Computed values

crystal	case	functional	remark	result
α-cristobalite SiO2(101) surface with 4.9 single silanols/nm²	etch step (*O)SiF2(CH3) + HCl(g) → *OH + SiClF2(CH3)(g) (HCl breaking the last Si-O back bond), 1.63 nm² cell	RPBE//r2SCAN+rVV10	r2SCAN+rVV10 missed its lab check on barriers	E(TS) − E(adsorbed reactants) 1.35 eV; energy of the transition state with respect to the infinitely separated reactants 1.33 eV; reverse barrier height measured from the adsorbed product state 1.10 eV; overall energy barrier (largest increase from any state to a subsequent one, including desorption) 1.35 eV
Si(110), with one H on each top Si atom	etch step (*Si)(*SiH)2Si• + XeF2(g) → (*Si)(*SiH)2SiF + XeF(g) (the dangling bond taking F from XeF2), 1.25 nm² cell	rev-vdW-DF2//r2SCAN+rVV10	r2SCAN+rVV10 missed its lab check on barriers; a barrierless path may exist; semilocal DFT tends to lower or remove radicals' barriers	E(TS) − E(adsorbed reactants) -0.04 eV; energy of the transition state with respect to the infinitely separated reactants -0.36 eV
Si0.5Ge0.5(100)(2×1) with two F per dimer (one on each atom)	etch step (*Ge)(*Si)(*SiF)GeF + HF(g) → (*Ge)(*Si)GeF2 + *SiHF (HF breaking the Ge-Si dimer bond), at the Ge that starts bonded to F at 1.75, Si at 2.40, Si at 2.47 and Ge at 2.44 Å, whose 2.47 Å bond breaks, 1.22 nm² cell	RPBE//r2SCAN+rVV10	r2SCAN+rVV10 missed its lab check on barriers; one random arrangement of the alloy	E(TS) − E(adsorbed reactants) 1.57 eV; energy of the transition state with respect to the infinitely separated reactants 1.45 eV; reverse activation energy 1.66 eV
hydroxylated α-Al2O3(0001), with 15.3 bridging OH per nm²	reaction O-H* + (O)2SiH(NMe2)* → (O)3SiH* + HNMe2 (later ligand exchange; following O-H* + SiH(NMe2)3 → O-SiH(NMe2)2* + HNMe2 and then O-H* + O-SiH(NMe2)2* → (O)2SiH(NMe2)* + HNMe2; the grafted Si is bonded to two O of the surface), 1.37 nm² cell	HSE06-D3(BJ)//r2SCAN+rVV10	r2SCAN+rVV10 missed its lab check on barriers; a higher saddle may lie on the way	activation energy E_a 0.85 eV